Computed values

compound & space group & functional & remark & calculated excess of the least direct gap over the band gap in TASK [eV] \\
\hline
diopside (CaMgSi$_2$O$_6$) & C2/c, no. 15 & TASK & - & 0.00 \\
La2Zn2O5 & Pnma & TASK & - & 0.00 \\
Be2Sc2Al4O11 & C2/c & TASK & - & 0.05 \\
HfTa2Ir2CuInSn2 & Imm2 & TASK & - & 0.22 \\
CaMgAl$_2$Si$_2$N$_6$ & Pc, no. 7 & TASK & - & 0.14 \\
CuBe$_3$AlO$_5$ & P3m1, no. 156 & TASK & - & 0.00 \\
LiBaMgGaSiN4 & I41/a & TASK & - & 0.09 \\
pyrite FeS$_2$ & - & TASK & - & 0.08 \\
Os$_5$Ga$_2$Si$_6$ & I4$_1$22, no. 98 & TASK & - & 0.17 \\
beta-B$_6$O & - & TASK & - & 0.22 \\
Be2GeSiN4 & Pc & TASK & - & 0.00 \\
GaAl$_3$O$_6$ & Ia$\bar{3}$, no. 206 & TASK & - & 0.16 \\
NaBaScMoO$_6$ & F$\bar{4}$3m, no. 216 & TASK & - & 0.03 \\
pyrite-type SiO$_2$ & Pa$\bar{3}$, no. 205 & TASK & - & 0.00 \\
Ti$_3$V$_5$Co$_8$Cu$_3$Si$_8$ & Pmm2, no. 25 & TASK & - & 0.11 \\
CaTiTeO$_6$ & P312, no. 149 & TASK & - & 0.30 \\
cubic Hf3N4 & I-43d & TASK & - & 0.00 \\
NdYB$_2$N$_4$ & R32, no. 155 & TASK & 4f levels left out & 0.13 \\
AgGaCl$_4$ & P2$_1$/c, no. 14 & TASK & - & 0.00 \\
MgWN$_2$ & P6$_3$/mmc, no. 194 & TASK & - & 0.76 \\
YGeBO$_5$ & C2/c, no. 15 & TASK & - & 0.18 \\